Within r2SCAN, the 9 non-hydroxyl O atoms (those within 4 Å of the defect) at interstitial H (charge +1; as a hydroxyl; nearest metals Zn at 2.4 Å, Zn at 2.5 Å, In at 2.7 Å, Ga at 3.5 Å and In at 3.6 Å) in amorphous InGaZnO4 of low density (5.24 g/cm³) (remark: not checked against measurements; a learned potential made the glass; without the cell's charged background, about 0.2 eV higher per unit of positive charge) is found to have an average initial-state O 1s BE shift vs. the same atoms in the defect-free cell of 0.20 eV.